{"compound": "NbRu2Ag", "space_group": "Fm-3m", "method": "DFT (PBEsol)", "lowest optical phonon at the zone centre (negative if imaginary) [cm⁻¹]": 147.8}
{"compound": "zinc-blende InP", "space_group": "F-43m", "system": "biaxial ε_∥ = +2%, (001) plane", "method": "GW (G0W0 from PBE)", "calculated band gap [eV]": 0.6, "measured": "unstrained InP (F-43m): band gap 1.35 eV (300 K)"}
{"compound": "Mg2OsH6", "space_group": "Fm-3m", "system": "-1.5% biaxial strain in the (111) plane", "method": "PET-OMat-S (machine-learned potential)", "volume [Å³/atom]": 8}
{"compound": "NiSbTe4", "space_group": "P2/m", "system": "under uniaxial strain of -1.6% in the [100] direction", "method": "PBE+D3(BJ)", "lattice constant a [Å]": 5.174, "lattice constant b [Å]": 4.010, "lattice constant c [Å]": 7.464, "density [g/cm³]": 7.415, "mean distance to the nearest neighbour [Å]": 2.696, "shortest distance from Ni to its first shell of neighbours [Å]": 2.631}
{"compound": "wurtzite SiC", "system": "under uniaxial strain of -0.75% in the [11-20] direction", "method": "GFN1-xTB (tight binding)", "hole mass (harmonic mean over directions) [m_e]": 1.053, "energy relative to the unstrained cell [meV/atom]": 0.706, "uniaxial stress, positive in tension [GPa]": -2.664, "measured": "unstrained SiC (phase not stated): hole mass 1 m_e (mean value)"}
{"compound": "ordered Hf0.25Zr0.75O2", "space_group": "Amm2", "system": "(010) plane strained biaxially by +1%, remaining dimensions unchanged", "method": "HSE06@PBE", "calculated smallest direct gap [eV]": 6.218}
{"compound": "L12 TaRh3", "space_group": "Pm-3m", "method": "DFT (PBEsol)", "density of states within about 0.2 eV of the Fermi level [states/eV per atom]": 0.525, "mean Fermi velocity [10⁵ m/s]": 5.360}
{"compound": "Rb2GeS3", "space_group": "C2/m", "system": "+0.5% biaxial strain in the (100) plane", "method": "PBE0@PBE", "calculated smallest direct gap [eV]": 4.113}
{"compound": "FeNiS4", "space_group": "P2/m", "system": "uniaxially strained by +1% along [100], zero transverse strain", "method": "DFT (LDA)", "density of states within about 0.2 eV of the Fermi level [states/eV per atom]": 0.555, "energy relative to the unstrained cell [meV/atom]": 1.012, "uniaxial stress, positive in tension [GPa]": 2.628}
{"compound": "ordered LiTa0.5Nb0.5O3", "space_group": "R3", "system": "+2.4% shear, axes [0001] and [1-100]", "method": "DFT (PBE)", "remark": "doubtful", "hole mass (harmonic mean over directions) [m_e]": 1.849}
{"compound": "ZnTlGaO4", "space_group": "R3m", "system": "-2% uniaxial strain along [11-20]", "method": "PET-OMAD-S (machine-learned potential)", "energy relative to the unstrained cell [meV/atom]": 1.969, "uniaxial stress, positive in tension [GPa]": -2.582}
{"compound": "ordered Sn0.5Si0.5O2", "space_group": "F-43m", "method": "SevenNet-0 (machine-learned potential)", "bulk modulus [GPa]": 102}
{"compound": "AlBNP", "space_group": "P-6m2", "system": "+1.5% shear, axes [1-100] and [11-20]", "method": "PET-MAD-S 1.6+D3(BJ) (machine-learned potential)", "energy relative to the unstrained cell [meV/atom]": 1.543, "shear stress [GPa]": 2.229}
{"compound": "SrCaHfAlO6", "space_group": "F-43m", "system": "biaxial ε_∥ = -1.5%, (001) plane", "method": "DFT (PBE)", "density of states within about 0.2 eV of the Fermi level [states/eV per atom]": 0.450, "energy relative to the unstrained cell [meV/atom]": 5.992, "mean in-plane stress, positive in tension [GPa]": -5.182}
{"compound": "ordered ReSe1.5Te0.5", "space_group": "P3m1", "method": "PBE+D3(BJ)", "density [g/cm³]": 9.956, "mean distance to the nearest neighbour [Å]": 2.550, "lattice constant a [Å]": 3.325, "lattice constant c [Å]": 12.84, "mean distance from the Re site to its 6 nearest neighbours [Å]": 2.573}
{"compound": "La2CoO4", "space_group": "I4/mmm", "system": "biaxial ε_∥ = +1%, (001) plane", "method": "DFT (PBEsol)", "density of states within about 0.2 eV of the Fermi level [states/eV per atom]": 0.401, "spin polarisation near the Fermi level [%]": -64.24, "largest spin moment on one atom [μB]": 1.507, "energy relative to the unstrained cell [meV/atom]": 1.852, "mean in-plane stress, positive in tension [GPa]": 2.505, "measured": "unstrained La2CoO4 (phase not stated): ordered moment 2.9 μB (single crystal, for Co, same in both magnetic phases, not corrected for zero-point reduction, neutron diffraction)"}